First-principles data

chalcopyrite ZnGeP2, Rh(Ge), 1-in-10 replacement / GGA-PBEsol (remark: doubtful) / net spin magnetization integrated over the cell: 0.309 Bohr magnetons / maximum local spin moment: 0.084 Bohr magnetons
InGaZnO4 [R3m, #160], Nb(In), 1-in-4 replacement / optPBE-vdW (remark: doubtful: the moment doesn't fit the electron count, so bands are partly filled on this k-mesh) / net spin magnetization integrated over the cell: 1.111 Bohr magnetons / maximum local spin moment: 0.762 Bohr magnetons
RbTe [Pbam, #55], Ca(Rb), 1-in-16 replacement / SCAN+rVV10 / net spin magnetization integrated over the cell: 1 Bohr magnetons / maximum local spin moment: 0.118 Bohr magnetons
HgZn2SeTe2 [P3m1, #156], As(Se) (next to 4 Zn), 1-in-6 replacement / GGA-PBEsol (remark: doubtful) / net spin magnetization integrated over the cell: 0.475 Bohr magnetons / maximum local spin moment: 0.050 Bohr magnetons
TlGeF2Br [P-1, #2], neutral V(Br), 30-atom host supercell / r²SCAN / net spin magnetization integrated over the cell: 1 Bohr magnetons / maximum local spin moment: 0.118 Bohr magnetons
orthorhombic AgAlO2, Ru(Ag), 1-in-8 replacement / GGA-PBEsol (remark: doubtful: the moment doesn't fit the electron count, so bands are partly filled on this k-mesh) / net spin magnetization integrated over the cell: 3.59 Bohr magnetons / maximum local spin moment: 2.413 Bohr magnetons
InGa6P7 [R3], neutral P vacancy (site 3 of 3), 28-atom cell / SOGGA (remark: doubtful: the moment doesn't fit the electron count, so bands are partly filled on this k-mesh) / net spin magnetization integrated over the cell: 0.775 Bohr magnetons / maximum local spin moment: 0.065 Bohr magnetons
Ca3VN3 [Cmcm], Ti substituting for V, 1 in 4 / r²SCAN+rVV10 / net spin magnetization integrated over the cell: 1 Bohr magnetons / maximum local spin moment: 0.330 Bohr magnetons
LiOsCl6 [C2/m, #12], neutral H(i), 32-atom host supercell / r²SCAN (remark: doubtful) / net spin magnetization integrated over the cell: 0.284 Bohr magnetons / maximum local spin moment: 1.698 Bohr magnetons
Ta2VO6 [P42/mnm], Ge substituting for O (site 1 of 2), 1 in 24 / Hartree-Fock (remark: not the ground state) / net spin magnetization integrated over the cell: 12 Bohr magnetons / maximum local spin moment: 2.542 Bohr magnetons
Hf4Cr2CN5 [P-3m1], neutral C vacancy, 48-atom cell / HSE / net spin magnetization integrated over the cell: 22.24 Bohr magnetons / maximum local spin moment: 2.874 Bohr magnetons
NaMgIrH6 [F-43m], neutral Na-on-Mg antisite, 36-atom cell / LDA / net spin magnetization integrated over the cell: 0.999 Bohr magnetons / maximum local spin moment: 0.091 Bohr magnetons
Cs2PtCl4 [P4/mmm, #123], Ga(Pt), 1-in-4 replacement / GGA-PBEsol / net spin magnetization integrated over the cell: 1 Bohr magnetons / maximum local spin moment: 0.297 Bohr magnetons
CdO [Pmmn, #59], neutral V(Cd) (site 1 of 2), 24-atom host supercell / LDA / net spin magnetization integrated over the cell: 2 Bohr magnetons / maximum local spin moment: 0.544 Bohr magnetons
ordered In0.5Al0.5N [Pmn21, #31], neutral V(N) (site 3 of 4), 32-atom host supercell / HSE (remark: doubtful) / net spin magnetization integrated over the cell: 1 Bohr magnetons
Ba3SiO5 [I4/mcm, #140], Ru(Si), 1-in-4 replacement / GGA-PBEsol / net spin magnetization integrated over the cell: 2 Bohr magnetons
Sr2CuSi2O7 [P-421m], N substituting for O (site 1 of 3), 7.14% N / r²SCAN / net spin magnetization integrated over the cell: 3 Bohr magnetons / maximum local spin moment: 0.742 Bohr magnetons
Mn2Cr3AlS8 [R-3m], neutral S interstitial, 28-atom cell / SOGGA11 / net spin magnetization integrated over the cell: 2 Bohr magnetons / maximum local spin moment: 4.171 Bohr magnetons
Rb2LiCrBr6 [P-3m1, #164], Ba(Rb), 1-in-6 replacement / vdW-DF-cx / net spin magnetization integrated over the cell: 10 Bohr magnetons / maximum local spin moment: 3.179 Bohr magnetons
orthorhombic Ba2SiO4, In(Si), 1-in-4 replacement / GGA-PBEsol / net spin magnetization integrated over the cell: 0.999 Bohr magnetons / maximum local spin moment: 0.361 Bohr magnetons
LaFe3Ge2 [P63/mmc, #194], neutral La(Fe) (7-fold site), 36-atom host supercell / GGA-PBEsol (remark: doubtful) / net spin magnetization integrated over the cell: 24.52 Bohr magnetons
Ba2V2O7 [C2/m], K substituting for Ba, 1 in 6 / r²SCAN / net spin magnetization integrated over the cell: 1 Bohr magnetons / maximum local spin moment: 0.097 Bohr magnetons
rhombohedral perovskite LaAlO3, Ru(Al), doped with 25% ruthenium / r²SCAN / net spin magnetization integrated over the cell: 1 Bohr magnetons / maximum local spin moment: 0.665 Bohr magnetons
KInBr3 [P-3, #147], Si(In) (site 2 of 2), 1-in-8 replacement / GGA-PBEsol (remark: doubtful: the moment doesn't fit the electron count, so bands are partly filled on this k-mesh) / net spin magnetization integrated over the cell: 0.820 Bohr magnetons / maximum local spin moment: 0.169 Bohr magnetons